Calculated properties

r2SCAN with semicore states predicts that an O atom (bonded to 1 Ga and 3 Zn at 1.93 to 2.13 Å) in amorphous InGaZnO4 (defect-free, quenched sample 4) (remark: such values missed their lab check; a learned potential made the glass) has a ¹⁷O QCC (C_Q) of -1.61 MHz.
harmonic transition-state theory on rev-vdW-DF2 gives the breakup of a C6 chain into CCCCC and atomic carbon (all adsorbed) on the (211) face of rhodium (chain-C6: a chain of bare carbon atoms) (remark: this method missed its lab check on barriers) a log10 of the forward rate constant in s⁻¹ at 200 °C of 1.5, a log10 of the forward rate constant in s⁻¹ at 300 °C of 3.6, a log10 of the forward rate constant in s⁻¹ at 400 °C of 5.0 and a common logarithm of the rate constant of the back reaction in s⁻¹ per site, at 300 °C and unit coverages of 1.0.
r2SCAN gives Ce-alloyed polar Pca2₁ Hf0.5Zr0.5O2 with Ce on 6.25% of cation sites (-2% biaxial strain relative to the polar phase's (111) plane, lowest-energy orientation for this phase, one Hf15Zr15Ce2O64 SQS cell) (remark: not checked against measurements) a pseudocubic lattice parameter, shortest axis of 5.057 Å, a median of the three pseudocubic lattice parameters of 5.075 Å and a longest pseudocubic axis of 5.233 Å.
rev-vdW-DF2 gives the carbon-depositing step CH2C(C)O* → CH2CO* + C* on the (10-15) face of ruthenium (remark: this method missed its lab check) a forward activation barrier from the adsorbed reactant of 1.49 eV.
PBE0-D3(BJ) predicts that gaseous SiF2(OH)2 has an interatomic distance between the central silicon atom and the fluorine atom of the ligand of 1.574 Å, an interatomic distance between the central silicon atom and the oxygen atom of the ligand of 1.616 Å, a q_IAO of the central Si of 2.00 e and a net atomic charge of the central silicon atom by Bader partitioning of 3.31 e.
r2SCAN predicts that calcium- and titanium-codoped wurtzite GaN, with 25% and 25% of cation sites occupied, respectively (cell and ions relaxed to zero stress, single Ga24Ca12Ti12N48 SQS cell) (remark: not checked against measurements) has an ε11^S (static, ⊥ c) of 12.21 and a static k value along c at fixed strain of 14.29.
harmonic transition-state theory on r2SCAN+rVV10//rev-vdW-DF2 predicts that the reaction H2O* + O* → 2 OH* on Co/Si-terminated CoSi2(110) (remark: the same calculation in rev-vdW-DF2 missed its lab check on barriers) has a log10 of the forward rate coefficient in s⁻¹ per surface site at 200 °C, for unit coverages of the reactants of 10.8, a log10 of the forward rate coefficient in s⁻¹ per surface site at 300 °C, for unit coverages of the reactants of 10.8, a log10 of the forward rate coefficient in s⁻¹ per surface site at 400 °C, for unit coverages of the reactants of 10.9 and a common logarithm of the rate constant of the back reaction in s⁻¹ per site, at 300 °C and unit coverages of 9.4.
PBE0-D3(BJ) predicts that gaseous HfCp2Br2 has a shortest Hf-C distance, centre to ligand of 2.471 Å, a r_max(Hf–C), central atom to ligand of 2.516 Å, an interatomic distance between the central hafnium atom and the bromine atom of the ligand of 2.563 Å, a q_IAO of the central Hf of 1.15 e and a net atomic charge of the central hafnium atom by Bader partitioning of 2.19 e.
r2SCAN on r2SCAN+rVV10 geometries predicts that the reaction Si-O + HF → Si-F + H-O of one molecule with one Si-O bond in carbon-doped oxide (SiCOH) with one CH3 per Si (amorphous Si22C22O33H66 model) (for one reaction site picked to give a low-energy product, where O joining 2 Si at 135° is displaced from Si bonded to 3 O and 1 C, breaking a 1.63 Å bond) (remark: the same calculation in r2SCAN+rVV10 missed its lab check on reaction energies; the glass is a bond-switching model) has a ΔrE relative to the infinitely separated molecule and glass, negative if exoergic of -0.72 eV.
scalar-relativistic Hartree-Fock predicts that the Ge + Sr system (two neutral atoms in free space) (lowest-energy spin-unrestricted solution found) (remark: unlike r2SCAN's) has a Nα − Nβ at R = 0.8 Å of 4 and a Nα − Nβ at R = 2 Å of 2.
RPBE//rev-vdW-DF2 gives MoO(NH)Cl_ads → MoOCl_ads + NH_ads on Mo2N(001) (β phase, Mo/N surface termination) a forward activation barrier from the adsorbed reactant of 0.97 eV.
LDA gives wurtzite-type GaN with boron substituted on 16.7% of the cation sites ((0001)-oriented film at -2% biaxial strain, single Ga40B8N48 special quasirandom structure) (remark: not checked against measurements) an ε11^S (static, ⊥ c) of 9.36 and a static k value along c at fixed strain of 11.68.